Relaxed structures from a DFT study of W on Si's site at the C core of the basal 90° Shockley partial in SiC (P63mc)

They can include metastable forms and reference structures, such as a clean host or a free molecule. Learned potentials proposed many of the starting structures, and made any amorphous part.

The defect in the dipole's cell (C448Si447W, charge +1, net moment 1 μB), relaxed in r2SCAN:
896
Lattice="19.5527 -20.1928 -1.5565 17.7566 20.1928 1.5522 0 0 12.3107" pbc="T T T"
Si 9.001 -2.416 -0.177
C 17.577 -17.965 -0.023
Si 19.365 -17.34 -0.021
C 19.452 -15.447 -0.019
Si 15.936 -14.798 -0.017
Si 21.237 -14.818 -0.02
C 15.969 -12.908 -0.014
C 21.281 -12.917 -0.018
Si 14.205 -12.281 -0.013
Si 19.509 -12.286 -0.016
Si 24.847 -12.299 -0.02
C 14.206 -10.408 -0.011
C 19.52 -10.395 -0.012
C 24.864 -10.392 -0.014
Si 12.432 -9.802 -0.012
Si 17.742 -9.767 -0.01
Si 28.432 -9.756 -0.014
Si 23.082 -9.75 -0.013
C 12.418 -7.93 -0.016
C 17.723 -7.875 -0.007
C 23.076 -7.841 -0.009
C 28.443 -7.829 -0.008
Si 8.885 -7.355 -0.027
Si 14.177 -7.295 -0.008
Si 19.491 -7.24 -0.007
Si 24.858 -7.194 -0.008
Si 30.236 -7.204 -0.017
C 8.894 -5.496 -0.049
C 14.138 -5.417 -0.002
C 19.438 -5.35 -0.003
C 24.83 -5.283 -0.002
C 30.263 -5.288 -0.023
Si 10.658 -4.911 -0.013
Si 5.418 -4.8 -0.025
Si 15.88 -4.753 0
Si 21.203 -4.704 -0.006
Si 32.085 -4.689 -0.015
Si 26.62 -4.616 0.031
C 10.672 -3.082 -0.004
C 5.507 -2.909 -0.026
C 15.775 -2.86 0.008
C 21.085 -2.809 -0.007
C 32.167 -2.784 -0.022
Si 13.99 -2.262 0.013
Si 3.79 -2.232 -0.012
Si 19.266 -2.198 0.001
Si 24.641 -2.114 0.013
Si 30.377 -2.108 -0.032
C 13.745 -0.372 0.044
C 3.99 -0.332 0.006
C 19.05 -0.312 0.005
C 36.012 -0.303 -0.017
Si 17.236 0.309 0.022
C 26.564 -2.683 0.091
Si 11.922 0.205 0.086
Si 27.167 0.537 0.371
W 8.896 0.19 1.226
C 8.122 -2.972 1.425
Si 25.076 0.535 1.406
C 20.229 -17.976 1.52
Si 22.031 -17.354 1.521
C 22.115 -15.46 1.52
C 16.804 -15.433 1.52
Si 18.58 -14.807 1.519
Si 23.91 -14.838 1.518
C 13.324 -12.887 1.527
C 18.622 -12.912 1.522
C 23.95 -12.93 1.52
Si 16.855 -12.284 1.524
Si 22.173 -12.288 1.522
C 11.549 -10.416 1.529
C 16.861 -10.401 1.527
C 22.19 -10.39 1.526
C 27.539 -10.404 1.525
Si 9.773 -9.814 1.526
Si 15.086 -9.783 1.529
Si 20.407 -9.759 1.527
Si 25.759 -9.747 1.525
C 9.768 -7.948 1.516
C 15.066 -7.9 1.531
C 20.392 -7.86 1.531
C 25.763 -7.828 1.53
Si 11.539 -7.348 1.529
Si 16.827 -7.26 1.533
Si 22.167 -7.222 1.531
Si 27.55 -7.184 1.535
C 11.524 -5.491 1.532
C 6.275 -5.437 1.512
C 16.775 -5.374 1.538
C 22.119 -5.328 1.534
C 27.558 -5.266 1.546
Si 8.048 -4.863 1.477
Si 13.255 -4.808 1.537
Si 18.529 -4.727 1.536
Si 23.893 -4.673 1.535
Si 29.387 -4.654 1.531
C 2.903 -2.86 1.527
C 18.411 -2.833 1.54
C 23.775 -2.779 1.537
C 29.456 -2.758 1.53
Si 11.411 -2.362 1.538
Si 6.414 -2.29 1.491
Si 16.61 -2.22 1.549
Si 21.938 -2.173 1.536
Si 33.12 -2.174 1.521
C 6.707 -0.413 1.485
C 1.348 -0.312 1.536
C 21.688 -0.291 1.534
C 33.362 -0.281 1.494
Si 3.148 0.312 1.538
Si 19.89 0.329 1.546
Si 35.162 0.336 1.514
Si 29.925 0.393 1.52
C 3.345 2.203 1.532
C 8.848 2.157 1.482
C 19.719 2.221 1.547
Si 10.748 2.736 1.541
Si 5.158 2.819 1.524
Si 21.465 2.866 1.543
Si 31.855 2.892 1.538
C 10.661 4.639 1.542
C 5.238 4.712 1.529
C 16.058 4.708 1.548
C 21.391 4.751 1.547
C 31.919 4.777 1.539
Si 7.04 5.327 1.52
Si 12.459 5.306 1.547
Si 17.832 5.354 1.546
Si 28.423 5.454 1.547
C 7.073 7.239 1.532
C 12.434 7.218 1.545
C 17.793 7.25 1.545
C 23.116 7.284 1.548
C 28.423 7.319 1.543
Si 10.65 7.857 1.542
Si 16.009 7.868 1.545
Si 21.34 7.889 1.546
Si 26.649 7.912 1.549
C 10.656 9.773 1.543
C 16.006 9.764 1.544
C 21.33 9.769 1.543
C 26.643 9.774 1.541
Si 14.229 10.402 1.544
Si 19.559 10.399 1.543
Si 24.868 10.383 1.541
C 14.254 12.308 1.545
C 19.577 12.291 1.541
C 24.869 12.254 1.535
Si 16.043 12.93 1.544
Si 21.352 12.904 1.538
C 16.101 14.825 1.543
C 21.399 14.79 1.536
Si 17.897 15.452 1.542
C 18.012 17.35 1.543
Si 16.26 17.995 1.543
C 13.182 -2.916 1.55
Si 27.662 -2.092 1.606
C 11.074 -0.495 1.59
C 16.376 -0.334 1.566
Si 14.549 0.277 1.592
C 14.368 2.17 1.561
C 30.081 2.286 1.555
C 24.907 2.387 1.553
Si 16.146 2.818 1.554
Si 26.659 2.99 1.602
C 26.661 4.845 1.574
Si 23.143 5.404 1.552
C 28.155 -0.24 1.735
C 8.9 -0.603 2.929
C 8.895 -5.483 3.035
C 5.538 -2.897 3.045
Si 8.93 -2.464 3.015
Si 24.682 -2.118 3.045
C 24.406 -0.236 3.002
C 30.82 -0.25 3.01
Si 5.85 0.268 3.049
Si 32.563 0.36 3.045
C 17.572 -17.964 3.056
Si 19.361 -17.338 3.056
C 19.448 -15.446 3.058
Si 15.946 -14.784 3.061
Si 21.234 -14.816 3.057
C 15.976 -12.9 3.064
C 21.279 -12.916 3.06
Si 14.207 -12.283 3.067
Si 19.507 -12.285 3.062
Si 24.848 -12.298 3.059
C 14.208 -10.411 3.069
C 19.519 -10.394 3.066
C 24.865 -10.391 3.064
Si 12.434 -9.806 3.068
Si 17.741 -9.768 3.068
Si 28.433 -9.754 3.066
Si 23.082 -9.749 3.065
C 12.423 -7.939 3.066
C 17.721 -7.876 3.071
C 23.077 -7.841 3.069
C 28.443 -7.827 3.074
Si 8.888 -7.35 3.051
Si 14.179 -7.295 3.07
Si 19.49 -7.241 3.071
Si 24.859 -7.194 3.069
Si 30.237 -7.203 3.075
C 14.14 -5.417 3.075
C 19.436 -5.352 3.075
C 24.833 -5.286 3.07
C 30.265 -5.288 3.082
Si 10.657 -4.89 3.069
Si 5.43 -4.794 3.053
Si 15.879 -4.752 3.078
Si 21.2 -4.706 3.073
Si 32.091 -4.696 3.07
Si 26.623 -4.618 3.075
C 10.659 -3.022 3.091
C 15.771 -2.858 3.087
C 21.079 -2.814 3.074
C 32.186 -2.802 3.073
C 26.572 -2.686 3.078
Si 13.981 -2.26 3.098
Si 3.811 -2.231 3.057
Si 19.263 -2.199 3.079
Si 30.414 -2.112 3.066
C 13.666 -0.378 3.145
C 4.03 -0.333 3.06
C 19.038 -0.315 3.077
C 36.005 -0.301 3.064
Si 0.505 0.325 3.077
Si 17.238 0.309 3.091
Si 22.55 0.361 3.052
C 11.633 2.094 3.104
C 6.061 2.161 3.052
C 17.062 2.202 3.089
C 22.349 2.248 3.084
C 32.708 2.254 3.07
C 27.523 2.375 3.148
Si 7.885 2.781 3.051
Si 13.441 2.77 3.1
Si 18.819 2.843 3.084
Si 24.067 2.93 3.103
Si 34.482 2.87 3.068
Si 29.274 2.996 3.09
C 7.939 4.673 3.053
C 13.363 4.67 3.088
C 18.735 4.73 3.084
C 24.026 4.801 3.102
C 29.297 4.848 3.081
Si 9.751 5.288 3.081
Si 15.15 5.331 3.087
Si 20.496 5.374 3.085
Si 25.779 5.443 3.107
Si 31.067 5.432 3.078
C 9.754 7.211 3.081
C 15.116 7.235 3.084
C 20.46 7.264 3.084
C 25.767 7.31 3.092
Si 7.974 7.873 3.075
Si 13.329 7.859 3.085
Si 18.681 7.879 3.083
Si 23.992 7.904 3.087
Si 29.309 7.912 3.082
C 13.33 9.765 3.083
C 18.673 9.768 3.082
C 23.984 9.772 3.08
Si 11.553 10.421 3.082
Si 16.899 10.4 3.082
Si 22.213 10.395 3.08
C 11.57 12.344 3.084
C 16.923 12.299 3.082
C 22.225 12.28 3.077
Si 18.705 12.922 3.08
Si 23.999 12.877 3.072
Si 13.369 12.952 3.082
C 18.763 14.813 3.079
C 13.416 14.852 3.081
Si 20.548 15.436 3.076
Si 15.226 15.468 3.081
C 15.334 17.366 3.08
Si 18.918 17.983 3.082
Si 11.763 0.183 3.199
Si 27.873 0.563 3.441
Si 8.43 0.253 4.494
Si 29.969 0.538 4.469
C 20.228 -17.975 4.59
Si 22.029 -17.352 4.592
C 22.113 -15.458 4.593
C 16.801 -15.436 4.599
Si 18.578 -14.808 4.598
Si 23.908 -14.837 4.591
C 13.321 -12.894 4.606
C 18.621 -12.912 4.601
C 23.949 -12.929 4.595
Si 16.854 -12.283 4.604
Si 22.173 -12.287 4.598
C 11.551 -10.417 4.607
C 16.86 -10.4 4.607
C 22.189 -10.389 4.603
C 27.538 -10.403 4.602
Si 9.774 -9.817 4.602
Si 15.086 -9.781 4.608
Si 20.407 -9.758 4.605
Si 25.759 -9.745 4.603
C 9.77 -7.952 4.59
C 15.066 -7.898 4.61
C 20.393 -7.858 4.609
C 25.761 -7.825 4.608
Si 11.539 -7.347 4.603
Si 16.827 -7.26 4.611
Si 22.17 -7.219 4.608
Si 27.545 -7.174 4.613
C 6.267 -5.453 4.591
C 11.527 -5.487 4.607
C 16.775 -5.374 4.616
C 22.126 -5.322 4.61
C 27.536 -5.241 4.625
Si 8.037 -4.888 4.582
Si 13.263 -4.814 4.619
Si 18.529 -4.727 4.614
Si 23.904 -4.666 4.608
Si 29.341 -4.603 4.607
C 8.089 -3.026 4.55
C 2.912 -2.854 4.599
C 13.203 -2.931 4.637
C 18.411 -2.834 4.618
C 23.809 -2.764 4.6
C 29.339 -2.63 4.602
Si 6.413 -2.292 4.591
Si 16.613 -2.221 4.625
Si 21.949 -2.171 4.605
Si 33.131 -2.174 4.602
C 6.654 -0.387 4.615
C 1.382 -0.312 4.614
C 16.393 -0.334 4.628
C 21.688 -0.292 4.582
C 33.363 -0.283 4.599
Si 3.207 0.306 4.626
Si 14.581 0.28 4.647
Si 19.887 0.328 4.606
Si 35.16 0.338 4.605
Si 25.115 0.388 4.601
C 8.792 2.11 4.551
C 3.366 2.196 4.616
C 14.386 2.174 4.632
C 19.714 2.22 4.621
C 24.954 2.285 4.634
C 30.138 2.388 4.618
Si 10.684 2.696 4.626
Si 5.187 2.796 4.618
Si 16.155 2.822 4.627
Si 21.458 2.866 4.62
Si 31.888 2.934 4.612
C 10.651 4.623 4.622
C 5.248 4.698 4.613
C 16.064 4.711 4.625
C 21.388 4.752 4.623
C 26.659 4.832 4.649
C 31.938 4.806 4.615
Si 7.049 5.321 4.609
Si 12.45 5.298 4.625
Si 17.835 5.356 4.623
Si 23.136 5.417 4.628
Si 28.423 5.444 4.63
C 7.074 7.237 4.613
C 12.432 7.215 4.623
C 17.795 7.252 4.622
C 23.112 7.292 4.625
C 28.424 7.312 4.624
Si 10.651 7.86 4.62
Si 16.011 7.87 4.622
Si 21.337 7.892 4.622
Si 26.649 7.91 4.628
C 10.657 9.775 4.621
C 16.007 9.765 4.621
C 21.328 9.771 4.619
C 26.643 9.772 4.619
Si 14.23 10.405 4.621
Si 19.559 10.401 4.62
Si 24.869 10.384 4.618
C 14.254 12.312 4.621
C 19.579 12.294 4.618
C 24.871 12.258 4.611
Si 16.044 12.932 4.62
Si 21.355 12.908 4.616
C 16.102 14.826 4.619
C 21.407 14.796 4.613
Si 17.898 15.454 4.618
C 18.013 17.353 4.62
Si 16.258 17.996 4.62
Si 11.442 -2.395 4.665
Si 27.379 -2.063 4.673
Si 26.665 2.971 4.675
C 26.891 -0.232 4.798
C 11.021 -0.562 4.889
C 9.51 -0.564 5.673
Si 8.993 -2.401 6.034
C 17.575 -17.965 6.129
Si 19.362 -17.339 6.13
C 19.45 -15.447 6.134
Si 15.936 -14.798 6.139
Si 21.234 -14.816 6.132
C 15.97 -12.908 6.141
C 21.28 -12.916 6.136
Si 14.205 -12.282 6.143
Si 19.508 -12.285 6.139
Si 24.847 -12.298 6.134
C 14.207 -10.409 6.145
C 19.52 -10.394 6.143
C 24.864 -10.39 6.14
Si 12.432 -9.803 6.147
Si 17.742 -9.767 6.145
Si 28.433 -9.754 6.142
Si 23.082 -9.749 6.142
C 12.419 -7.932 6.148
C 17.723 -7.874 6.148
C 23.076 -7.84 6.147
C 28.443 -7.827 6.147
Si 8.889 -7.367 6.129
Si 19.491 -7.24 6.148
Si 24.858 -7.193 6.147
Si 30.237 -7.203 6.138
C 8.901 -5.518 6.111
C 30.263 -5.287 6.133
Si 5.418 -4.808 6.128
Si 21.203 -4.704 6.149
Si 32.085 -4.689 6.14
C 5.511 -2.914 6.117
C 21.086 -2.809 6.147
C 32.167 -2.784 6.132
Si 3.805 -2.234 6.144
Si 30.377 -2.108 6.123
C 24.229 -0.26 6.105
C 36.019 -0.303 6.134
C 30.642 -0.217 6.075
Si 0.507 0.325 6.143
Si 22.485 0.352 6.132
Si 32.495 0.37 6.117
C 32.696 2.255 6.149
Si 7.945 2.749 6.13
Si 34.476 2.867 6.148
C 7.952 4.661 6.142
Si 14.178 -7.294 6.152
C 14.14 -5.416 6.16
C 19.438 -5.35 6.151
C 24.83 -5.283 6.153
Si 10.658 -4.908 6.155
Si 15.883 -4.754 6.158
Si 26.62 -4.615 6.186
C 10.668 -3.076 6.178
C 15.784 -2.862 6.168
C 26.564 -2.682 6.246
Si 14.005 -2.262 6.178
Si 19.267 -2.198 6.154
Si 24.641 -2.114 6.168
C 13.79 -0.372 6.198
C 4.077 -0.339 6.189
C 19.05 -0.313 6.156
Si 5.947 0.251 6.232
Si 17.236 0.309 6.171
C 6.097 2.148 6.168
C 11.684 2.116 6.161
C 17.06 2.202 6.169
C 22.34 2.247 6.155
C 27.511 2.353 6.227
Si 13.463 2.793 6.167
Si 18.82 2.841 6.163
Si 24.061 2.934 6.156
Si 29.265 2.944 6.173
C 13.377 4.686 6.164
C 18.735 4.729 6.163
C 24.023 4.803 6.16
C 29.29 4.817 6.167
Si 9.757 5.293 6.157
Si 15.157 5.339 6.162
Si 20.497 5.373 6.162
Si 25.779 5.441 6.181
Si 31.06 5.421 6.157
C 9.756 7.216 6.158
C 15.121 7.24 6.161
C 20.46 7.264 6.161
C 25.767 7.309 6.168
Si 7.975 7.875 6.153
Si 13.333 7.862 6.16
Si 18.681 7.88 6.161
Si 23.992 7.903 6.164
Si 29.309 7.913 6.16
C 13.333 9.766 6.159
C 18.673 9.768 6.159
C 23.983 9.771 6.157
Si 11.556 10.418 6.16
Si 16.899 10.401 6.159
Si 22.212 10.392 6.158
C 11.576 12.333 6.162
C 16.923 12.3 6.159
C 22.221 12.275 6.154
Si 13.372 12.949 6.162
Si 18.705 12.922 6.157
Si 23.994 12.868 6.151
C 13.422 14.848 6.163
C 18.764 14.814 6.155
Si 20.551 15.438 6.152
Si 15.229 15.467 6.159
C 15.34 17.365 6.159
Si 18.926 17.984 6.157
Si 12.003 0.222 6.256
Si 27.167 0.537 6.526
Si 9.445 0.207 7.433
C 8.077 -3.042 7.548
Si 8.036 -4.891 7.628
C 33.362 -0.282 7.646
Si 25.075 0.535 7.561
C 8.968 2.1 7.6
C 20.222 -17.977 7.669
Si 22.023 -17.352 7.666
C 22.111 -15.458 7.67
C 16.804 -15.434 7.676
Si 18.579 -14.807 7.674
Si 23.906 -14.834 7.664
C 13.325 -12.888 7.682
C 18.622 -12.912 7.678
C 23.948 -12.928 7.672
Si 16.855 -12.284 7.679
Si 22.172 -12.287 7.676
C 11.55 -10.419 7.685
C 16.861 -10.401 7.683
C 22.189 -10.389 7.681
C 27.539 -10.402 7.68
Si 9.774 -9.816 7.684
Si 15.086 -9.783 7.685
Si 20.407 -9.759 7.683
Si 25.759 -9.747 7.68
C 9.77 -7.951 7.675
C 15.068 -7.901 7.687
C 20.392 -7.86 7.687
C 25.763 -7.827 7.685
Si 11.537 -7.34 7.69
Si 16.828 -7.261 7.689
Si 22.167 -7.222 7.686
Si 27.55 -7.183 7.69
C 6.261 -5.456 7.668
C 11.52 -5.478 7.699
C 16.779 -5.375 7.694
C 22.12 -5.328 7.689
C 27.558 -5.265 7.702
Si 13.253 -4.799 7.697
Si 18.532 -4.727 7.692
Si 23.893 -4.673 7.69
Si 29.387 -4.654 7.686
C 2.899 -2.866 7.676
C 13.181 -2.906 7.714
C 18.417 -2.834 7.696
C 23.775 -2.779 7.692
C 29.456 -2.758 7.685
Si 6.382 -2.358 7.671
Si 11.416 -2.323 7.708
Si 16.619 -2.22 7.706
Si 21.938 -2.173 7.691
Si 33.12 -2.174 7.674
C 1.35 -0.314 7.681
C 16.394 -0.334 7.723
C 21.687 -0.291 7.689
Si 3.154 0.309 7.687
Si 19.888 0.328 7.701
Si 35.161 0.336 7.664
Si 29.925 0.393 7.675
C 3.347 2.2 7.684
C 14.377 2.175 7.718
C 19.718 2.221 7.702
C 30.08 2.286 7.71
C 24.906 2.387 7.708
Si 5.169 2.808 7.681
Si 10.753 2.763 7.692
Si 16.151 2.822 7.71
Si 21.464 2.866 7.698
Si 31.855 2.891 7.694
C 5.241 4.707 7.682
C 10.685 4.663 7.697
C 16.063 4.712 7.704
C 21.391 4.75 7.702
C 26.661 4.845 7.729
C 31.919 4.777 7.694
Si 7.046 5.324 7.672
Si 12.468 5.319 7.703
Si 17.835 5.356 7.701
Si 23.143 5.404 7.708
Si 28.423 5.454 7.702
C 7.072 7.24 7.687
C 12.441 7.228 7.7
C 17.795 7.252 7.7
C 23.116 7.284 7.703
C 28.424 7.318 7.698
Si 10.654 7.86 7.698
Si 16.011 7.871 7.7
Si 21.339 7.888 7.7
Si 26.649 7.911 7.705
C 10.657 9.775 7.699
C 16.007 9.765 7.699
C 21.329 9.768 7.697
C 26.643 9.773 7.697
Si 14.23 10.403 7.7
Si 19.559 10.398 7.697
Si 24.867 10.381 7.696
C 14.254 12.309 7.7
C 19.576 12.29 7.696
C 24.868 12.251 7.689
Si 16.044 12.931 7.698
Si 21.351 12.902 7.693
C 16.103 14.825 7.697
C 21.399 14.788 7.689
Si 17.899 15.452 7.695
C 18.015 17.349 7.693
Si 16.263 17.995 7.695
Si 27.662 -2.092 7.761
C 11.189 -0.428 7.79
Si 14.579 0.282 7.752
Si 26.659 2.99 7.757
C 6.762 -0.519 7.873
C 28.155 -0.24 7.89
C 8.276 -0.537 8.633
Si 8.816 -2.367 9.084
Si 7.926 2.732 9.135
C 17.572 -17.965 9.211
Si 19.36 -17.339 9.21
C 19.448 -15.447 9.213
Si 15.947 -14.785 9.217
Si 21.233 -14.816 9.21
C 15.976 -12.9 9.22
C 21.279 -12.916 9.214
Si 14.207 -12.283 9.223
Si 19.507 -12.286 9.217
Si 24.848 -12.3 9.211
C 14.208 -10.411 9.224
C 19.52 -10.395 9.221
C 24.865 -10.392 9.218
Si 12.434 -9.805 9.223
Si 17.742 -9.769 9.223
Si 28.432 -9.755 9.221
Si 23.082 -9.75 9.22
C 12.424 -7.938 9.222
C 17.722 -7.876 9.227
C 23.077 -7.841 9.224
C 28.443 -7.828 9.23
Si 8.886 -7.35 9.208
Si 14.18 -7.294 9.224
Si 19.491 -7.241 9.226
Si 24.859 -7.195 9.224
Si 30.237 -7.203 9.231
C 8.884 -5.488 9.188
C 14.142 -5.416 9.228
C 19.437 -5.352 9.231
C 24.833 -5.286 9.226
C 30.266 -5.288 9.237
Si 5.412 -4.817 9.214
Si 10.626 -4.848 9.215
Si 15.882 -4.752 9.233
Si 21.201 -4.706 9.229
Si 32.091 -4.696 9.226
Si 26.623 -4.618 9.231
C 10.58 -2.953 9.227
C 5.5 -2.936 9.214
C 15.78 -2.858 9.242
C 21.08 -2.814 9.23
C 32.187 -2.802 9.227
C 26.572 -2.686 9.233
Si 3.786 -2.244 9.216
Si 19.265 -2.199 9.236
Si 24.682 -2.118 9.201
Si 30.415 -2.112 9.221
C 3.967 -0.343 9.228
C 19.041 -0.315 9.236
C 35.998 -0.302 9.213
C 24.406 -0.236 9.158
C 30.821 -0.25 9.165
Si 5.756 0.249 9.247
Si 0.493 0.324 9.221
Si 22.549 0.361 9.208
Si 32.564 0.359 9.2
C 6.056 2.142 9.201
C 17.063 2.203 9.247
C 22.349 2.248 9.239
C 32.708 2.253 9.225
Si 18.82 2.843 9.24
Si 34.482 2.869 9.222
Si 29.274 2.996 9.246
C 7.946 4.65 9.19
C 13.372 4.68 9.244
C 18.735 4.731 9.24
C 29.297 4.848 9.236
Si 9.752 5.286 9.227
Si 15.154 5.336 9.243
Si 20.496 5.374 9.24
Si 31.068 5.432 9.234
C 9.754 7.212 9.235
C 15.119 7.238 9.24
C 20.46 7.264 9.239
C 25.767 7.31 9.248
Si 7.975 7.874 9.228
Si 13.332 7.862 9.241
Si 18.681 7.879 9.238
Si 23.992 7.903 9.242
Si 29.309 7.911 9.238
C 13.331 9.767 9.24
C 18.672 9.767 9.237
C 23.983 9.771 9.236
Si 11.554 10.422 9.239
Si 16.899 10.4 9.238
Si 22.211 10.391 9.235
C 11.57 12.344 9.24
C 16.922 12.298 9.237
C 22.219 12.272 9.232
Si 18.703 12.92 9.235
Si 23.992 12.866 9.228
Si 13.369 12.952 9.238
C 18.76 14.811 9.233
C 13.416 14.852 9.236
Si 20.545 15.43 9.229
Si 15.227 15.468 9.235
C 15.334 17.366 9.232
Si 18.917 17.982 9.232
Si 13.995 -2.255 9.253
C 13.715 -0.371 9.312
Si 17.243 0.31 9.253
C 11.658 2.115 9.265
C 27.523 2.375 9.303
Si 13.451 2.783 9.259
Si 24.066 2.93 9.258
C 24.026 4.801 9.257
Si 25.779 5.443 9.263
Si 11.854 0.213 9.364
Si 27.874 0.563 9.597
Si 8.316 0.209 10.431
Si 29.97 0.538 10.624
C 20.225 -17.976 10.748
Si 22.025 -17.351 10.746
C 22.113 -15.457 10.748
Si 23.907 -14.834 10.743
C 23.949 -12.928 10.749
C 9.768 -7.947 10.748
C 11.517 -5.473 10.745
Si 8.023 -4.875 10.719
C 8.055 -3.008 10.671
Si 6.372 -2.293 10.747
C 21.689 -0.292 10.739
C 8.771 2.083 10.682
Si 5.165 2.811 10.744
Si 7.046 5.314 10.738
C 16.802 -15.436 10.755
Si 18.58 -14.809 10.754
C 13.321 -12.894 10.761
C 18.622 -12.913 10.757
Si 16.855 -12.284 10.759
Si 22.173 -12.288 10.754
C 11.549 -10.417 10.761
C 16.861 -10.401 10.762
C 22.19 -10.389 10.758
C 27.538 -10.406 10.757
Si 9.774 -9.814 10.759
Si 15.086 -9.782 10.762
Si 20.408 -9.758 10.76
Si 25.759 -9.747 10.758
C 15.067 -7.898 10.764
C 20.394 -7.858 10.764
C 25.761 -7.826 10.763
Si 11.535 -7.337 10.75
Si 16.828 -7.26 10.766
Si 22.17 -7.219 10.764
Si 27.545 -7.174 10.769
C 6.26 -5.458 10.75
C 16.776 -5.374 10.771
C 22.126 -5.323 10.766
C 27.536 -5.242 10.78
Si 13.259 -4.813 10.766
Si 18.53 -4.727 10.77
Si 23.904 -4.666 10.764
Si 29.341 -4.603 10.763
C 2.897 -2.862 10.758
C 13.195 -2.932 10.776
C 18.413 -2.834 10.775
C 23.809 -2.764 10.756
C 29.339 -2.63 10.758
Si 11.435 -2.391 10.785
Si 16.616 -2.22 10.782
Si 21.95 -2.171 10.762
Si 33.131 -2.175 10.757
Si 27.379 -2.063 10.828
C 6.565 -0.393 10.785
C 1.341 -0.314 10.766
C 16.398 -0.333 10.794
C 33.363 -0.283 10.755
Si 3.14 0.309 10.769
Si 14.588 0.283 10.817
Si 19.888 0.328 10.764
Si 35.159 0.337 10.76
Si 25.115 0.387 10.756
C 3.345 2.2 10.76
C 14.387 2.176 10.795
C 19.714 2.221 10.778
C 24.953 2.285 10.789
C 30.139 2.388 10.774
Si 10.671 2.688 10.768
Si 16.155 2.823 10.787
Si 21.458 2.866 10.776
Si 31.889 2.934 10.768
Si 26.665 2.971 10.831
C 10.644 4.618 10.774
C 5.24 4.707 10.755
C 16.065 4.712 10.782
C 21.388 4.752 10.779
C 26.659 4.832 10.804
C 31.938 4.805 10.77
Si 12.447 5.295 10.778
Si 17.836 5.356 10.78
Si 23.137 5.417 10.784
Si 28.423 5.443 10.786
C 7.074 7.232 10.762
C 12.431 7.213 10.777
C 17.796 7.252 10.778
C 23.112 7.292 10.781
C 28.423 7.311 10.779
Si 10.65 7.857 10.774
Si 16.011 7.87 10.778
Si 21.337 7.891 10.778
Si 26.649 7.91 10.784
C 10.656 9.773 10.776
C 16.006 9.765 10.777
C 21.327 9.769 10.775
C 26.643 9.772 10.775
Si 14.23 10.404 10.777
Si 19.557 10.398 10.776
Si 24.868 10.382 10.774
C 14.253 12.311 10.777
C 19.574 12.289 10.774
C 24.869 12.255 10.768
Si 16.043 12.931 10.776
Si 21.348 12.899 10.771
C 16.1 14.826 10.774
C 21.393 14.782 10.769
Si 17.896 15.452 10.772
C 18.01 17.351 10.771
Si 16.256 17.995 10.772
C 11.025 -0.563 10.971
C 26.891 -0.232 10.953
C 9.517 -0.593 11.598
C 30.643 -0.217 12.231
Si 7.869 2.763 12.217
C 24.23 -0.26 12.261
Si 0.496 0.325 12.305
Si 5.808 0.279 12.305
Si 22.486 0.352 12.288
Si 32.497 0.369 12.273
C 11.655 2.104 12.319
C 6.041 2.17 12.293
C 17.061 2.202 12.327
C 22.341 2.247 12.31
C 32.697 2.254 12.305
Si 13.451 2.783 12.322
Si 18.82 2.841 12.32
Si 24.061 2.934 12.311
Si 29.265 2.944 12.328
Si 34.478 2.866 12.305
C 7.938 4.661 12.286
C 13.367 4.678 12.319
C 18.735 4.729 12.319
C 24.023 4.803 12.316
C 29.29 4.817 12.322
Si 9.749 5.285 12.305
Si 15.152 5.334 12.318
Si 20.496 5.373 12.319
Si 25.779 5.441 12.337
Si 31.06 5.421 12.312
C 9.753 7.209 12.313
C 15.117 7.236 12.317
C 20.46 7.263 12.318
C 25.766 7.308 12.324
Si 7.973 7.871 12.305
Si 13.33 7.857 12.315
Si 18.68 7.879 12.317
Si 23.992 7.903 12.32
Si 29.308 7.913 12.315
C 13.332 9.762 12.315
C 18.672 9.766 12.316
C 23.983 9.771 12.314
Si 11.555 10.416 12.316
Si 16.899 10.399 12.316
Si 22.211 10.391 12.313
C 11.576 12.332 12.318
C 16.921 12.298 12.315
C 22.219 12.273 12.31
Si 13.372 12.949 12.318
Si 18.702 12.92 12.313
Si 23.993 12.866 12.307
C 13.422 14.848 12.319
C 18.759 14.812 12.312
Si 20.543 15.432 12.309
Si 15.229 15.466 12.315
C 15.34 17.365 12.315
Si 18.913 17.982 12.313
C 27.511 2.353 12.382
